Simulation summary

At the r²SCAN level, Ta3Os [Fm-3m] shows a mean atomic volume of 17 Å3/atom.